First-principles data

4H-silicon carbide (P63mc, no. 186) by DFT-r2SCAN (remark: doubtful: it includes the strain energy of another functional's geometry) -> ΔE (vs. P3m1 phase) -0.79 meV/atom